We ran r²SCAN, averaged at 300 K on PbSiO4 (I41/amd, no. 141) and found that its direction-averaged hole mass is 3.23 m_0. When RbGeBr3 (Pna21, no. 33) is calculated with r²SCAN, the mass per unit volume is 3.69 g/cm3, the signed distance to the hull of all other phases (positive above) is -11 meV atom⁻¹ and the cohesive energy of the solid is 2.92 eV per atom. When ThSn2O6 (C2/m, no. 12) is calculated with r²SCAN, the magnetic moment per atom is 0.00 μ_B/atom. We ran HSE on Cu2SiTe3 (Imm2) and found that its calculated band gap is 0.00 eV. When NaLi3Ge2 (P63/mmc) is calculated with r²SCAN, the magnetic moment per atom is 0.00 μ_B/atom. We ran PBEsol, with HSE06's band energies on RbAuTe2 (P4/mbm) and found that its percentage of n-type resistivity due to acoustic-phonon scattering, rounded to the nearest 5% is 5 % and its μe ⊥ c (tetragonal, trigonal or hexagonal) is 2 cm² V⁻¹ s⁻¹. When NbSbO4 (Pna21) is measured, the band gap is 3.12 eV (powder). We ran HSE on NbSbO4 (Pna21) and found that its calculated direct band gap is 3.81 eV. We ran r²SCAN on Ca2Tl3In (P-3m1) and found that its magnetic moment per atom is 0.00 μ_B/atom. We ran r²SCAN on DyPt2Ga2 (P4/nmm, no. 129) and found that its V/N is 18.2 Å³ per atom. When Cs3S4I9 (P2, no. 3) (gap: HSE06, wavelength: 589, thickness: 500) is calculated with r²SCAN+rVV10 with independent particles and HSE06's gap, at long wavelengths, the index of refraction n(λ → ∞) at the independent-particle level is 2.16 and the independent-particle birefringence Δn in the long-wavelength limit is 0.614. We ran r²SCAN on Ta2Se (P4/nmm) and found that its square root of the Fermi-surface average of v_F² is 2.89 10⁵ m/s and its in-plane ⟨ωp⟩ (r2SCAN) is 3.00 eV. When HfCuGeAs (P4/nmm) is calculated with phonons alone in PBEsol, at 300 K, the electron MFP at 300 K is 23.2 nm. We ran GGA-PBEsol on PtGeS (Pmn21) (temperature: 300) and found that its κL in the highest-conductivity direction (BTE, PBEsol, 300 K) is 39.21 W/mK, its phonon thermal conductivity κph in the direction where it is lowest, from the Boltzmann equation with the PBEsol functional at 300 K is 27.32 W/mK, its ratio of highest to lowest directional lattice thermal conductivity at 300 K from the Boltzmann transport equation with PBEsol is 1.44, its average lattice thermal conductivity of the isotopically pure crystal at 300 K (BTE, PBEsol) is 33.35 W/mK, its PBEsol-BTE average phonon linewidth normalized by frequency at 300 K is 0.3 % and its MFP above which phonons contribute half of κL at 300 K from the Boltzmann transport equation with PBEsol is 149.6 nm. When Li3TlTiSe4 (R3m, no. 160) is calculated with r²SCAN+rVV10, the V/N is 26.3 Å³ per atom. We ran r²SCAN on CaAu4Zn2 (I4/mmm, no. 139) and found that its ΔEf is -0.50 eV per atom. When CsRhS2 (R-3m, no. 166) is calculated with r²SCAN, the magnetic moment per atom is 0.00 μ_B/atom. We ran rev-vdW-DF2 on MoI4F2 (I4/mmm, no. 139) and found that its mass per unit volume is 4.77 g/cm3, its signed distance to the hull of all other phases (positive above) is 97 meV atom⁻¹ and its density of states at the Fermi level is 0.46 per eV per atom. We ran GGA-PBEsol on Ba3Au (Immm, no. 71) and found that its ΔEf is -0.36 eV per atom. We ran r²SCAN on Li2TiSiO5 (Pmn21, no. 31) and found that its ΔEf is -2.95 eV per atom. When LiTaF6 (R-3, no. 148) is calculated with r²SCAN, the mass per unit volume is 4.71 g/cm3, the signed distance to the hull of all other phases (positive above) is -75 meV atom⁻¹ and the cohesive energy of the solid is 5.34 eV per atom. We ran r²SCAN on LiZn2BO4 (Pmn21) and found that its mass per unit volume is 4.65 g/cm3 and its cohesive energy of the solid is 4.85 eV per atom. We ran linear response in PBEsol on IrSi2 (Fm-3m, no. 225) and found that its electron-phonon coupling constant λ is 0.71. We ran r²SCAN on SrHgSi (Imma, no. 74) and found that its calculated band gap is 0.00 eV. When SrPb4(PO4)3(OH) (P63, no. 173) is calculated with r²SCAN, the V/N is 14.3 Å³ per atom.